First-principles data

r2SCAN+rVV10 run on RaSr2PbTe4 (Cmmm) finished: mass per unit volume = 5.99 g/cm3, energy above the convex hull of competing phases = 31 meV/atom, E_coh per atom = 3.95 eV/atom
r²SCAN run on Ca2Cd9Zn8 (R-3m) finished: atomic volume = 20 Å3/atom
r2SCAN+U run on PtTiO4 (Cmmm) finished: atomic volume = 11 Å3/atom
a photodiode's simulation (drift-diffusion, with HSE06's gap and AMSET on r2SCAN's bands) run on SrAl2C2 (P-3m1), wavelength: 405, thickness: 400, diameter: 20, bias: 0.8, gap: HSE06, bands: semilocal finished: photodiode 3 dB bandwidth = 20.52 GHz, quantum efficiency at a wavelength of 405 nm = 100 %, efficiency-bandwidth product = 20.52 GHz, saturation photocurrent density = 3953.9 A/cm²
r²SCAN run on LiAl2 (P6_3/mmc) finished: ωln = 21.3 meV, London magnetic penetration depth of the defect-free crystal from r2SCAN = 45 nm, coherence length ξ of the defect-free superconductor calculated with the r2SCAN functional = 918 nm, r2SCAN-calculated λ × mean-squared phonon energy = 303 meV²
r²SCAN run on YZrPd6 (P4/mmm) finished: shear modulus = 75 GPa, tensile modulus = 194 GPa
HSE06, with r2SCAN's spin-orbit correction run on Cd2B2O5 (P-1), wavelength: 248, thickness: 2000, diameter: 80, bias: 5, gap: HSE06, bands: semilocal, electron mobility: 100 (remark: with an input set by hand) finished: calculated photodiode band gap = 4.32 eV
PBEsol run on AcMg2Al2 (I4/mmm) finished: mass per unit volume = 4.40 g/cm3, energy above the convex hull of competing phases = -5 meV/atom, density of states at the Fermi level = 0.35 per eV per atom
r²SCAN run on K7NaSn2Ge6 (Pa-3) finished: K0 = 15 GPa
r2SCAN, quasi-harmonic to first order run on Lu2Cu2O5 (Pna2_1) finished: average linear CTE at 300 K (r2SCAN) = 5.1 10⁻⁶/K, linear thermal expansivity α averaged from 300 K to 1000 K using the r2SCAN meta-GGA = 6.3 10⁻⁶/K, average Grüneisen parameter at 300 K (r2SCAN) = 0.79, isochoric temperature derivative of pressure at 300 K from r2SCAN = 2.12 MPa/K
r2SCAN+rVV10 run on (100) ordered SiTe0.5S1.5 surface (P2_1) finished: ionization potential = 6.0 eV
r2SCAN+rVV10, from the optical spectrum run on AlHf3S6 (C2/m) finished: free-carrier plasma energy = 3.53 eV